Simulation summary

Ga2Zn3Ba4 (space group C2/m, no. 12) by r2SCAN -> elastic constant C44 12.5 GPa, elastic constant C55 16.8 GPa, elastic constant C66 14.9 GPa, elastic constant C15 0.9 GPa, elastic constant C25 -0.8 GPa, elastic constant C35 5.4 GPa
PdMgY2 (space group P4/mmm, no. 123) by r2SCAN -> elastic constant C11 110 GPa, elastic constant C12 46.2 GPa, elastic constant C13 45.8 GPa, elastic constant C33 60.2 GPa, elastic constant C44 30.9 GPa, elastic constant C66 33.5 GPa
Sn3Ir2MgCa2 (space group Cm, no. 8) by r2SCAN -> elastic constant C44 65.4 GPa, elastic constant C55 37.8 GPa, elastic constant C66 33.0 GPa, elastic constant C15 1.2 GPa, elastic constant C25 1.9 GPa, elastic constant C35 2.1 GPa
CuMoF6 (space group P-1) by r²SCAN+U -> elastic constant C11 54.9 GPa, elastic constant C12 7.1 GPa, elastic constant C13 31.2 GPa, elastic constant C22 40.7 GPa, elastic constant C23 27.8 GPa, elastic constant C33 83.9 GPa
SnRu2Y2 (space group C2/c, no. 15) by r2SCAN -> elastic constant C11 167 GPa, elastic constant C12 76.2 GPa, elastic constant C13 90.3 GPa, elastic constant C22 145 GPa, elastic constant C23 80.8 GPa, elastic constant C33 170 GPa
TiW (space group Amm2) by r2SCAN -> elastic constant C44 82.0 GPa, elastic constant C55 78.8 GPa, elastic constant C66 66.1 GPa
HgTeO3 (space group P-1) by r2SCAN -> elastic constant C45 3.5 GPa, elastic constant C46 1.3 GPa, elastic constant C56 4.0 GPa
orthorhombic NiNd2O4 (space group Cmce, no. 64) by r²SCAN+U -> elastic constant C44 73.4 GPa, elastic constant C55 107 GPa, elastic constant C66 68.0 GPa
Au2O2(SO4) (space group Pc) by r2SCAN -> elastic constant C46 18.2 GPa
C5H13ClN2O2 (space group P2_1, no. 4) by r²SCAN+rVV10 -> elastic constant C44 11.2 GPa, elastic constant C55 7.1 GPa, elastic constant C66 10.4 GPa, elastic constant C15 -1.9 GPa, elastic constant C25 1.5 GPa, elastic constant C35 -1.7 GPa
In2SiF6 (space group Fmmm) by r²SCAN+rVV10 -> elastic constant C11 57.3 GPa, elastic constant C12 2.3 GPa, elastic constant C13 6.9 GPa, elastic constant C22 71.4 GPa, elastic constant C23 9.8 GPa, elastic constant C33 24.3 GPa
Sn3Ni (space group P6_3/m, no. 176) by r2SCAN -> elastic constant C11 101 GPa, elastic constant C12 44.4 GPa, elastic constant C13 45.0 GPa, elastic constant C33 116 GPa, elastic constant C44 41.5 GPa
Sr3BCNCl2 (space group Pnma, no. 62) by r2SCAN -> elastic constant C44 1.5 GPa, elastic constant C55 16.4 GPa, elastic constant C66 27.5 GPa
Ba3NiRuSbO9 (space group P-3m1) by r²SCAN+U -> elastic constant C11 209 GPa, elastic constant C12 78.9 GPa, elastic constant C13 68.8 GPa, elastic constant C33 235 GPa, elastic constant C44 45.2 GPa, elastic constant C14 -1.2 GPa
Ga6InAg (space group Pmm2, no. 25) by r2SCAN -> elastic constant C44 26.3 GPa, elastic constant C55 21.9 GPa, elastic constant C66 16.0 GPa
V2O5 (space group Cc, no. 9) by r2SCAN -> elastic constant C11 160 GPa, elastic constant C12 39.5 GPa, elastic constant C13 38.1 GPa, elastic constant C22 46.2 GPa, elastic constant C23 1.5 GPa, elastic constant C33 53.2 GPa
Mg(BC4N4)2·2H2O (space group I-42d, no. 122) by r²SCAN+rVV10 -> elastic constant C11 26.9 GPa, elastic constant C12 18.6 GPa, elastic constant C13 21.4 GPa, elastic constant C33 41.0 GPa, elastic constant C44 7.6 GPa, elastic constant C66 12.2 GPa
Sr2CuZnGa2 (space group Ibam) by r2SCAN -> elastic constant C11 74.2 GPa, elastic constant C12 27.7 GPa, elastic constant C13 30.6 GPa, elastic constant C22 53.2 GPa, elastic constant C23 27.3 GPa, elastic constant C33 77.0 GPa
AgCuZnF6 (space group P-31c) by r2SCAN -> elastic constant C11 119 GPa, elastic constant C12 76.2 GPa, elastic constant C13 51.8 GPa, elastic constant C33 63.8 GPa, elastic constant C44 17.7 GPa, elastic constant C15 4.7 GPa
SrAs2O4 (space group C2, no. 5) by r²SCAN+rVV10 (remark: elastically unstable) -> elastic constant C46 -0.7 GPa
Al3Ni2Ca (space group Cmcm, no. 63) by r2SCAN -> elastic constant C44 72.5 GPa, elastic constant C55 59.0 GPa, elastic constant C66 34.4 GPa
Pt4BaSi4 (space group I4/m, no. 87) by r2SCAN -> elastic constant C16 13.0 GPa
OsScCa2O6 (space group P2_1/c, no. 14) by r2SCAN -> elastic constant C11 266 GPa, elastic constant C12 142 GPa, elastic constant C13 96.8 GPa, elastic constant C22 296 GPa, elastic constant C23 96.9 GPa, elastic constant C33 320 GPa
Na2Mg2(C2O4)3·2H2O (space group P2_1/c, no. 14) by r²SCAN+rVV10 -> elastic constant C44 9.8 GPa, elastic constant C55 12.3 GPa, elastic constant C66 20.4 GPa, elastic constant C15 8.8 GPa, elastic constant C25 7.1 GPa, elastic constant C35 4.6 GPa